formula; space group; system; theory; result; experiment
VAl; No. 227; -; DFT-r2SCAN; formation enthalpy -0.15 eV atom⁻¹; -
SrZnOSe; Cmcm; -; rev-vdW-DF2; volume per atom 18.9 Å³/atom; -
Ba3Sn2O5S2; P4/mmm; -; r2SCAN+rVV10; volume per atom 17.8 Å³/atom; -
ZnTcO3; No. 29; -; DFT-r2SCAN; "maximum local magnetic moment 1.59 Bohr magnetons; saturation magnetisation μ_0M_s 0.00 T; E(lowest non-FM order) − E(FM) -151 meV per magnetic atom"; -
BiMnGaO5; No. 55; -; r2SCAN+U; bulk modulus 175 GPa; -
B6P; No. 166; temperature: 300, grain: 2; DFT-HSE06; BTE-predicted c-direction phonon thermal conductivity κph at room temperature in HSE06 205.98 W/m-K; thermal conductivity = 38 W/(m K) (boron carbide type, polycrystal, 300 K)
Zn2AuInTe4; No. 82; -; r2SCAN+rVV10; formation enthalpy -0.38 eV atom⁻¹; -
Co2Ti9N2I5; No. 115; -; DFT-r2SCAN; volume per atom 24.3 Å³/atom; -